DFT (r2SCAN) run on Cd2Sn2As2BiSb in C2, monoclinic, pressurized to 2 GPa finished: volume = 30.9 Å³ per atom